First-principles data

Formula  Space group  System  Theory  Remark  Result
BiRuF6  R-3  Sn substituting for Ru, 1 in 4  DFT (r2SCAN)  -  unit-cell parameter a 5.292 Å; length of lattice vector c 15.17 Å; mean dopant–neighbour distance over the 6 closest atoms 1.971 Å; ΔV_atom/V_atom 1.468 %
BaSeP₂O₈  C2/m, no. 12  -  DFT (PBEsol)  doubtful  conduction-band effective mass 1.00 m_0
Sr₄OCl₆  P6₃mc, no. 186  point defect K_Sr (10-fold site), on 1 of 16 sublattice sites  PET-OMat-S (machine-learned potential)  -  substitution energy E_sub 2.31 eV
Ca₂YAl₉  R3̄m, no. 166  neutral point defect Ca_Al (site 2 of 3), 48-atom simulation cell  DFT (PBEsol)  -  DOS near EF (about ±0.4 eV) 0.431 states/eV per atom
HfTiNbSn  P4mm, no. 99  (110) facet, 4.9 Å thick  hybrid DFT (HSE06)  doubtful: it includes the strain energy of another functional's geometry  surface energy 1.64 J m-2
CrRh3  Pm-3m  (311) surface, 6.8 Å film  DFT-LDA  -  DOS near EF (about ±0.2 eV) 1.407 states/eV per atom; spin polarization around the Fermi energy 20.33 %; maximum atom-resolved spin moment 2.537 μB
WAl₄  Cm, no. 8  point defect Sn_Al (site 2 of 7), on 1 of 24 sublattice sites  MGGAC  -  DOS near EF (about ±0.4 eV) 0.225 states/eV per atom
Cs₂NaCrF₆  Fm3̄m, no. 225  (110) facet, 12.2 Å thick  r2SCAN+rVV10  -  net spin moment 0.30 μB/atom